monoclinic zirconia, substitutional S impurity at the O site, charge -1, spin 1/2, on the O site with 3 Zr at a mean 2.09 Å, about C1 symmetry, nucleus: S with 4 Zr at 2.39 to 3.07 Å and 2 O at 2.69 to 2.72 Å, part of the defect, 2.42 Å from the atom with the most spin
functional: HSE
e²Qq/h of ³³S: -7.28 MHz
nuclear quadrupole coupling asymmetry η: 0.16
atomic spin population (Voronoi partitioning): 0.013 electrons
site-projected net spin of s character (PAW sphere): -0.001 electrons
l = 1 component of the spin population in the atom's PAW sphere: -0.005 electrons
d-projected spin magnetization within the atom's PAW sphere: 0.004 electrons

SiH3 on CH3O-covered, Si-terminated NbSi2(10-12) (CH3O coverage 7.8 nm⁻²), surface cell area 1.53 nm²
functional: optB88-vdW//rev-vdW-DF2
remark: the same calculation in rev-vdW-DF2 missed its lab check on clean surfaces; the surface itself rearranges; the layer rearranges into a higher form than its reference, and a lower one may exist
E_f (vs. SiH4(g), H2(g)): 0.20 eV
change in adsorption energy relative to the clean surface (positive = weaker binding): 1.05 eV